{"formula": "cubic Ag6ZnGa", "sg": "Fm-3m", "xc": "PBEsol, Reuss's bound at 300 K", "PBEsol Reuss bulk modulus KR at 300 K [GPa]": 103}
{"formula": "orthorhombic nickel monogermanide", "xc": "PBEsol, Reuss's bound at 300 K", "PBEsol Reuss bulk modulus KR at 300 K [GPa]": 145}
{"formula": "tetragonal ZnIn4Sb5", "sg": "I-4", "xc": "PBEsol, Reuss's bound at 300 K", "PBEsol Reuss bulk modulus KR at 300 K [GPa]": 43}
{"formula": "Sr2PdPtP2", "sg": "Imm2", "xc": "PBEsol, Reuss's bound at 300 K", "PBEsol Reuss bulk modulus KR at 300 K [GPa]": 86}
{"formula": "orthorhombic Nb3B3C", "sg": "Cmcm", "xc": "PBEsol, Reuss's bound at 300 K", "PBEsol Reuss bulk modulus KR at 300 K [GPa]": 282.9}
{"formula": "trigonal MgZnMo3N5", "sg": "P3m1", "xc": "PBEsol, Reuss's bound at 300 K", "PBEsol Reuss bulk modulus KR at 300 K [GPa]": 267.9}
{"formula": "RhB", "sg": "P63/mmc", "xc": "PBEsol, Reuss's bound at 300 K", "PBEsol Reuss bulk modulus KR at 300 K [GPa]": 286.6}
{"formula": "monoclinic erbium orthotantalate (ErTaO4)", "sg": "P2/c", "xc": "PBEsol, Reuss's bound at 300 K", "PBEsol Reuss bulk modulus KR at 300 K [GPa]": 147}
{"formula": "B1 neodymium monosulfide", "xc": "PBEsol, Reuss's bound at 300 K", "PBEsol Reuss bulk modulus KR at 300 K [GPa]": 92.5}
{"formula": "trigonal Hf6Zr2N", "sg": "P-3m1", "xc": "PBEsol, Reuss's bound at 300 K", "PBEsol Reuss bulk modulus KR at 300 K [GPa]": 120}
{"formula": "TmHg3", "sg": "P63/mmc", "xc": "PBEsol, Reuss's bound at 300 K", "PBEsol Reuss bulk modulus KR at 300 K [GPa]": 70.6}
{"formula": "tetragonal Dy2BiN", "sg": "P4/nmm", "xc": "PBEsol, Reuss's bound at 300 K", "PBEsol Reuss bulk modulus KR at 300 K [GPa]": 72.2}
{"formula": "cubic LiPrHoAl", "sg": "F-43m", "xc": "PBEsol, Reuss's bound at 300 K", "PBEsol Reuss bulk modulus KR at 300 K [GPa]": 46}
{"formula": "tetragonal YCu4Al8", "sg": "I4/mmm", "xc": "PBEsol, Reuss's bound at 300 K", "PBEsol Reuss bulk modulus KR at 300 K [GPa]": 103.5}
{"formula": "cubic Zn7Nb2N8", "sg": "F-43m", "xc": "PBEsol, Reuss's bound at 300 K", "PBEsol Reuss bulk modulus KR at 300 K [GPa]": 167.7}
{"formula": "tetragonal BeSi2As2", "sg": "I4_1/amd", "xc": "PBEsol, Reuss's bound at 300 K", "PBEsol Reuss bulk modulus KR at 300 K [GPa]": 83}